Computed values

r²SCAN gives the Σ27 (552)[1-10] symmetric tilt grain boundary in bcc Nb (remark: not checked against measurements) a work of separation W_sep to relaxed, clean crystal surfaces of 3.65 J m-2 and a single-crystal cleavage work parallel to the boundary planes of 4.87 J m-2. HSE06 predicts that an As–As defect pair (As_Si–As_Si) in quartz (SiO2) (P3221) (charge +1, spin 1/2, about C1 symmetry, nucleus: O with 1 Si at 1.65 Å and 1 As at 1.78 Å, 1.78 Å from the atom with the most spin) (remark: this charge is never the stable one) has an atomic p spin population ρp (PAW sphere) of 0.195 electrons. HSE06 (relaxed in HSE06) predicts that hydrogen interstitial defect in a-In-Ga-O, In/Ga = 1/1 (remark: a learned potential made the glass; not checked against measurements; leaves out levels buried in the valence band; some of its traps are shallow in r2SCAN, and may ionise in a larger cell) has a standard deviation over sites of the filled Kohn-Sham defect level (charge -1, as a hydroxyl beside two trapped electrons) of 0.36 eV. rev-vdW-DF2//r2SCAN+rVV10 predicts that the reaction AsH3(g) + Cl* → AsH2* + HCl(g) (exchange with a surface group; the two bonds swap partners) at a surface Si atom on Cl-passivated Si(110) (1.25 nm² cell) (remark: not checked against measurements; includes a rearrangement after desorption; includes the strain of a crowded layer) has an overall energy barrier including desorption (largest rise from any state to a subsequent one) of 3.10 eV. r2SCAN+rVV10//rev-vdW-DF2 predicts that the reaction SiH2N(CH3)2* → N(CH3)2* + SiH2* on Si-terminated NiSi2(111) (remark: the same calculation in rev-vdW-DF2 missed its lab check) has an Ea from the adsorbed reactant of 0.32 eV. PBE0-D3(BJ)//ωB97X-D3(BJ) gives the dissociative attachment process e + SiHClBrI → I + SiHClBr⁻ in the gas phase (remark: not checked against measurements) a thermochemical threshold at 0 K of 0.73 eV. HSE06 on r2SCAN geometries gives a Zn atom (bonded to 5 O at 1.86 to 2.31 Å) in amorphous 1:2:1 indium-gallium-zinc oxide (defect-free, quenched sample 1) (remark: such values missed their lab check; a learned potential made the glass) a C_Q(⁶⁷Zn) of -28.5 MHz. optB88-vdW//rev-vdW-DF2 predicts that the decomposition of surface-bound CO2 to surface-bound CO and O on Rh(211) already carrying 15.0 O adatoms per nm² (1.07 nm² cell) (remark: the same calculation in rev-vdW-DF2 missed its lab check on clean surfaces' barriers; the surface itself rearranges; the barrier may be too high, as the path starts above the reactants' lowest state; the layer rearranges into a higher form than its reference, and a lower one may exist; the search may have missed a lower arrangement of the layer) has an Ea from the adsorbed reactant of 2.67 eV. binary-encounter-Bethe (BEB) theory on Hartree-Fock orbitals with an ωB97M-V threshold gives gaseous NbOBr3 (name: tribromooxoniobium) (remark: not checked against measurements; Hartree-Fock's electronic state may differ from DFT's) a total electron ionization cross section at 12 eV of 0.139 Å², a total electron ionization cross section at 15 eV of 2.01 Å², a total electron ionization cross section at 20 eV of 6.05 Å², a total electron ionization cross section at 30 eV of 11.0 Å², a total electron ionization cross section at 50 eV of 14.8 Å² and a total electron ionization cross section at 70 eV of 15.5 Å². ωB97M-V//ωB97X-D3(BJ) predicts that the gas-phase dissociative electron attachment e⁻ + SiMe2(SiH3) → SiMe(SiH3)⁻ + CH3 (remark: not checked against measurements) has a thermochemical threshold at 0 K of 1.55 eV. r2SCAN+rVV10 gives a single Ru adatom on the Cu(111) surface whose outermost layer is one-quarter Ga (remark: not checked against measurements; the added element's arrangement is assumed) a lowest hopping diffusion barrier of 0.117 eV. PBE0-D3(BJ)//ωB97X-D3(BJ) predicts that gaseous GaBr (name: gallium monobromide) (remark: not checked against measurements) has an AIE of 9.52 eV, an E(neutral) − E(anion) with both at the neutral equilibrium geometry of 0.26 eV, an adiabatic electron affinity of 0.38 eV and a vertical detachment energy of the anion of 0.49 eV. r²SCAN predicts that Mn substituting for W at the coincidence interface of tetragonal WSi2(110) with Ti-terminated TiN(111) (most stable site, one solute atom per 0.71 nm², matched at 4:9 surface cells, rotated by 0.2°, TiN strained by 1.2% and 0.4%) (remark: an idealized interface, with no sites tried inside the TiN) has a r_min(Mn–Si) measured from the solute of 2.41 Å, a r_min(Mn–Ti) measured from the solute of 2.53 Å, a r_min(Mn–W) measured from the solute of 3.09 Å, an atoms-in-molecules (AIM) charge of the Mn solute atom of 0.02 e, a Hirshfeld magnetic moment of the Mn solute of 2.01 μ_B and a Voronoi volume of the Mn solute of 13.1 Å^3. PBEsol predicts that Hf0.5Zr0.5O2:Ba (Pca2₁, 3.12% cation-site substitution, 1.56% of O sites vacant for charge balance) ((001) film at 0% biaxial strain, one quasi-random Zr16Hf15BaO63 cell, single domain, axis 1 the long one and 3 along the polarization as counted from fluorite) (remark: not checked against measurements) has an elastic stiffness coefficient c11 (Voigt notation) of 357 GPa, an elastic stiffness coefficient c22 (Voigt notation) of 351 GPa, an elastic stiffness coefficient c33 (Voigt notation) of 353 GPa, an elastic stiffness coefficient c23 (Voigt notation) of 117 GPa, an elastic stiffness coefficient c13 (Voigt notation) of 109 GPa and an elastic stiffness coefficient c12 (Voigt notation) of 137 GPa. PBE0-D3(BJ)//ωB97X-D3(BJ) predicts that the gas-phase dissociative ionization e⁻ + CNMe → NMe + C⁺ + 2 e⁻ (parent molecule: methyl isocyanide) has a thermochemical threshold at 0 K of 20.15 eV. rev-vdW-DF2 predicts that the reaction Ru(C6H6)(chd)* + O* → Ru(cyclo[CCHCHCHCHCH])(chd)* + OH* on Ru(0001) (chd: 1,3-cyclohexadiene) (remark: this method puts whole depositions too far uphill) has a reaction energy for separately adsorbed reactants and products of -1.75 eV. HSE06 ΔSCF on r2SCAN+rVV10 geometries predicts that a Sn atom (bonded to 3 N and C) of gaseous (tert-butyl)tris(dimethylamido)tin (Sn(tBu)(NMe2)3) (isolated molecule) has a core-level Sn 3d5/2 binding-energy shift (relative to Sn bonded to 4 C in gaseous SnMe4) of 0.03 eV. PBEsol + Boltzmann transport predicts that C/NiSi(001) (MnP type, Si termination, 1 adatom/cell) (cut with its top layer 0.59 Å above the next (Ni) layer, 103 Å² surface cell) (remark: the same calculation in r2SCAN missed its lab check on pure metals; the bare face reconstructs in this cell) has a non-specularity 1 − p of electron scattering (0 if specular) of 0.638, an excess resistivity × film thickness per surface, thick-film limit, mean over current directions of 11.07 μΩ cm nm, a thickness-normalized surface resistivity contribution, Δρ·t per surface, thick film, [010] current direction of 14.53 μΩ cm nm, a thickness-normalized surface resistivity contribution, Δρ·t per surface, thick film, [100] current direction of 7.61 μΩ cm nm, a defect cross-section for diffuse scattering of 22.3 Å² and an increase in ρt over the clean surface, normalized to 1 defect per nm² of 3.87 μΩ cm nm. r2SCAN+rVV10 gives a C atom (in CH4GaO; bonded to 3 H and Ga) of the adsorbed product of the step O-GaMe2* + H2O → O-GaMe(OH)* + CH4 (earlier: GaMe3 binds at O-H and loses Me as CH4) on a-InGaZnO4 with OH coverage of 6.9 nm⁻² (coverage 0.86 per nm²) (remark: one small patch, and a learned potential made the glass; the surface is metastable, as it has a lower form; the product may have lower forms) a length of the C–H bond of 1.09 Å, a length of the C–Ga bond of 1.93 Å and a vertical offset Δz from the highest non-H atom of the pre-adsorption surface of 2.7 Å. LDA predicts that wurtzite-structure GaN with 25% of its cation sites occupied by In (stress-free, one quasi-random Ga36In12N48 cell, single domain) (remark: not checked against measurements) has an elastic stiffness coefficient c11 (Voigt notation) of 320 GPa, an elastic stiffness coefficient c12 (Voigt notation) of 132 GPa, an elastic stiffness coefficient c13 (Voigt notation) of 102 GPa, an elastic stiffness coefficient c33 (Voigt notation) of 351 GPa and an elastic stiffness coefficient c44 (Voigt notation) of 81 GPa. r2SCAN+rVV10//rev-vdW-DF2 predicts that HiPr-amd adsorbed on Al/Co-terminated CoAl(110) (HiPr-amd: N,N'-diisopropylacetamidine) (remark: the same calculation in rev-vdW-DF2 missed its lab check; the program warned about an electronic state; the slab's lower magnetic state isn't used) has a surface binding energy of the adsorbate, Eb (negative if bound) of -1.97 eV and an E_form (ref. CH4(g), NH3(g), H2(g)) of 5.63 eV. HSE06 gives an In-on-Al substitution in ScAl7N8 (Cm) (an ordered alloy, on the 2a site with 4 N neighbours at a mean 1.91 Å) (remark: a charge may not be stable) a PL FWHM (300 K, hole capture, initial charge -1) of 0.65 eV. r²SCAN predicts that a Si interstitial in 4H-SiC (P63mc) (net spin 1 μB at charge +1 and 0 μB at charge 0) (remark: a lower state was found; one charge is never the lowest (negative U); such barriers missed their lab check, and real ones can be far lower) has a classical thermal barrier for electron capture from the 1D configuration-coordinate model, starting charge state +1 of 0.48 eV, a Marcus barrier height for electron trapping at the defect with charge +1 of 0.37 eV and a Marcus-theory energy barrier to hole capture, initial charge 0 of 0.72 eV. r2SCAN + Boltzmann transport with a constant mean free path predicts that Lu2Pt (Pnma) (r2SCAN structure, axes b < a < c) (remark: this method missed its lab check; a component's sign depends on the scattering that is assumed; the bands' parts of the mean Hall coefficient nearly cancel, so unequal scattering could change even its sign; so anisotropic that a polycrystal's value can lie far from the mean) has a low-field ordinary Hall constant at 295 K for a field applied along the a direction (positive if hole-like) of -1.17 ×10⁻¹⁰ m³/C, a 295 K ordinary Hall coeff. (low field, B along b, − for electrons, + for holes) of -1.39 ×10⁻¹⁰ m³/C, a weak-field ordinary Hall constant at 295 K for a c-axis field (positive if hole-like) of 0.813 ×10⁻¹⁰ m³/C and a low-field ordinary Hall constant at 295 K, averaged over field directions (positive if hole-like) of -0.581 ×10⁻¹⁰ m³/C. r2SCAN+rVV10//rev-vdW-DF2 gives HCOO* on Ir(111) (1.03 nm² cell) (remark: a forced packing, past saturation) a mean energy of formation per adspecies at a surface density of 10.7 nm⁻², relative to H2O(g), CH4(g) and H2(g) of 2.00 eV and a mean energy of formation per adspecies at a surface density of 11.6 nm⁻², relative to H2O(g), CH4(g) and H2(g) of 2.34 eV. scalar-relativistic LDA gives the Ge + Ru system (two neutral atoms in free space) (lowest electronic state found, relative to the separate atoms) (remark: not checked against measurements) an energy relative to the separated atoms at R = 0.3 Å of 8814.2 eV, an energy relative to the separated atoms at R = 0.35 Å of 5895.4 eV, an energy relative to the separated atoms at R = 0.4 Å of 4090.0 eV, an energy relative to the separated atoms at R = 0.45 Å of 2952.9 eV, an energy relative to the separated atoms at R = 0.5 Å of 2136.8 eV and an energy relative to the separated atoms at R = 0.6 Å of 1117.7 eV. PBEsol on r2SCAN+rVV10 geometries gives NaTaO3 in its perovskite form ((001) film at +3% biaxial strain, space group Cc, pseudocubic axes a ≤ b) (remark: not checked against measurements) a ⟨Z*aa⟩ of O of -2.91 e, a ⟨Z*bb⟩ of O of -2.91 e and a mean Z*cc(O) of -3.06 e. rev-vdW-DF2 gives the surface reaction HCOOH_ads → CHOH_ads + O_ads on single-crystal Mo(110) an oxygen-carbon distance in the activated complex (bond being broken) of 1.92 Å, an imaginary frequency of the transition state (magnitude, rigid slab) of 310 cm-1, a total net Bader charge of the adsorbed species in the TS geometry of -1.13 e and a zero-point energy correction to the forward activation energy of -0.05 eV. r2SCAN + transition-state theory with r2SCAN vibrations predicts that RhSi (Pnma) (0.2 at.% excess Si) (remark: this method missed its lab check on diffusion in compounds; a lower path may exist) has an Ea of the formula-unit net-transport diffusivity (not tracer) at 300 °C, ∥ c of 2.92 eV, a log10 of the mass-transport (not tracer) diffusion coefficient of whole formula units in cm²/s at 100 °C along the c axis of -44.3, a log10 of the mass-transport (not tracer) diffusion coefficient of whole formula units in cm²/s at 300 °C along the c axis of -30.5, a log10 of the mass-transport (not tracer) diffusion coefficient of whole formula units in cm²/s at 400 °C along the c axis of -26.7, a frequency factor D0 for net mass transport of complete formula units along [001], not tracer diffusion of 2e-05 cm²/s and a diffusional activation volume, net transport of stoichiometric formula units rather than tracer, c direction of 1.20 atomic volumes. PBEsol on rescaled r2SCAN geometries gives a free-standing 0.59 nm thick (001) film of NbAs (I41md) (4 atomic layers, unlike faces with the top one Nb-terminated, with 8.3 N atoms/nm² adsorbed in an ordered layer on the top face, 300 K, current along the more conductive in-plane <100> axis) (remark: not checked against measurements) a ballistic conductance per unit width at E − EF = -0.2 eV of 6.25 G₀/nm, a ballistic conductance per unit width at E − EF = -0.1 eV of 6.98 G₀/nm, a ballistic conductance per unit width at E − EF = +0.1 eV of 4.85 G₀/nm and a ballistic conductance per unit width at E − EF = +0.2 eV of 3.91 G₀/nm. r²SCAN gives wurtzite AlN with Li on 4.17% of the cation sites and V on 4.17% of the cation sites (stress-free, one quasi-random Al44Li2V2N48 cell, single domain) (remark: the same calculation in r2SCAN+rVV10 missed its lab check) a piezoelectric charge constant d33 of 6.0 pm/V, a piezoelectric charge constant d31 of -2.3 pm/V, a piezoelectric charge constant d15 of -2.2 pm/V and a thin-film piezoelectric coefficient d33,f along c, substrate-clamped of 4.60 pm/V. HSE06 predicts that a Rh-on-Zn substitution in ZnO (net spin 2 μB at charge +1 and 3 μB at charge 0) (remark: a lower electronic state was found; such energies were too low in their lab check) has a vertical optical transition energy for electron ionization at q = 0 of 2.36 eV and a vertical optical emission energy, defect to valence band, charge 0 before capture of 0.18 eV.